Calculated properties

V2Se9 (110) covered by ZnSe (110); r²SCAN+rVV10 with HSE06 band edges; band offset VBM(ZnSe) − VBM(V2Se9) -0.0640 eV; band offset CBM(ZnSe) − CBM(V2Se9) 0.744 eV
InSb (110) covered by Na2S (110); r²SCAN+rVV10 with HSE06 band edges; band offset VBM(Na2S) − VBM(InSb) -2.56 eV; band offset CBM(Na2S) − CBM(InSb) 0.940 eV